DFT results

formula	functional	result
film of P2_1/c TlAsS2(001) on F-43m NbFeSb(100)	r2SCAN+rVV10 with HSE06 band edges	valence band lineup (TlAsS2 measured from NbFeSb) -0.180 eV; conduction band lineup (TlAsS2 measured from NbFeSb) 0.720 eV
film of I4_1/amd TiO2(101) on F-43m ZnTe(110)	r2SCAN+rVV10 with HSE06 band edges	valence band lineup (TiO2 measured from ZnTe) -3.08 eV; conduction band lineup (TiO2 measured from ZnTe) -1.52 eV
film of Pmc2_1 AlInN2(010) [wurtzite (10-10)] on R-3c TeO3(01-12)	r2SCAN+rVV10 with HSE06 band edges	valence band lineup (AlInN2 measured from TeO3) 1.56 eV; conduction band lineup (AlInN2 measured from TeO3) 0.932 eV
film of P6_3/mmc InGaO3(11-20) on F-43m BeTe(110)	r2SCAN+rVV10 with HSE06 band edges	valence band lineup (InGaO3 measured from BeTe) -3.40 eV; conduction band lineup (InGaO3 measured from BeTe) -2.49 eV